Compound, Space group, Case, Theory, Result
B2AsP, P3m1, H_i center, "the study of a defect (r2SCAN, against HSE06's band edges)", defect formation energy at mid-gap under the most favorable growth conditions 2.93 eV
Ni3Pd, P63/mmc, (0001) surface, "RPA, on RPBE's structures", ΔE_H* (RPA) -0.52 eV
SrCaN, P3m1, -, vdW-DF-cx, E_form -0.77 eV/atom
RbBa2Pt8, Cm, -, r²SCAN, signed distance to the hull of all other phases (positive above) 58 meV atom⁻¹